Formula & Case & Method & Remark & C_Q(¹¹⁵In) [MHz] & Quadrupole asymmetry parameter η \\
\hline
amorphous form of InGaZnO4 & In atom (bonded to 5 O; to 4 O without the defect; 2.42 Å from the defect) at interstitial H (charge -1; as a hydroxyl; nearest metals In at 2.4 Å, Zn at 2.5 Å, Ga at 2.6 Å, Zn at 2.9 Å and In at 3.0 Å) & r²SCAN & such values missed their lab check, which had only other elements; a learned potential made the glass; the structure isn't a minimum in HSE06; it may ionize in a larger cell; metals trap two of the electrons, and in HSE06 such forms are almost never as stable as charge +1 & -314 & 0.86 \\